First-principles data

| Compound | Symmetry | Functional | Density [g/cm³] | Energy above competing phases [meV/atom] | Cohesive energy [eV/atom] |
|---|---|---|---|---|---|
| In$_2$CdTe$_2$ | Cmc2$_1$, #36 | r2SCAN+rVV10 | 5.89 | 122 | 2.59 |